* (1̄22) Y₂MgNSe₂F surface (space group P1̄, triclinic): r2SCAN (remark: on (−122), next to N and Y) r2SCAN activation energy for H₂ dissociation from the gas phase 0.19 eV, r2SCAN activation energy for dissociation of adsorbed H₂ 0.36 eV, ETS for H₂ dissociation in r2SCAN 0.19 eV, E_ads(dissociated H₂, adjacent fragments, r2SCAN) -0.29 eV
* Ag(S₈)₂(AsF₆) (space group C2/c, monoclinic), (100) slab: r2SCAN (remark: on (100), next to S) r2SCAN activation energy for H₂ dissociation from the gas phase 1.63 eV, E_ads(dissociated H₂, adjacent fragments, r2SCAN) 0.67 eV, ETS for H₂ dissociation in r2SCAN 1.63 eV